Simulation summary

ωB97X-D3(BJ) run on gaseous Pt(CO)2(PMe3)⁺, doublet, cation of: dicarbonyl(trimethylphosphine)platinum finished: zero-point energy = 3.589 eV
ωB97X-D3(BJ) run on gaseous CoCl2(thf)⁺, quintet, cation of: dichloro(tetrahydrofuran)cobalt finished: zero-point energy = 3.337 eV
ωB97X-D3(BJ) run on gaseous NbF5(NHMe2)⁻, doublet, anion of: (dimethylamine)pentafluoroniobium finished: zero-point energy = 2.870 eV
ωB97X-D3(BJ) run on gaseous CrO2Et2, name: diethyldioxochromium finished: zero-point energy = 3.743 eV
ωB97X-D3(BJ) run on gaseous Ti(NHMe)(NMe2)3, name: tris(dimethylamido)(methylamido)titanium finished: zero-point energy = 8.166 eV
ωB97X-D3(BJ) run on gaseous Ru(NH2)(hfac)(CO)2, name: amidodicarbonyl(hexafluoroacetylacetonato)ruthenium finished: zero-point energy = 3.073 eV
ωB97X-D3(BJ) run on gaseous LaEt2(NH2)⁺, doublet, cation of: amidodiethyllanthanum finished: zero-point energy = 4.040 eV
ωB97X-D3(BJ) run on gaseous ScH(OiPr)2⁺, doublet, rearranged, cation of: hydridodiisopropoxoscandium finished: zero-point energy = 5.686 eV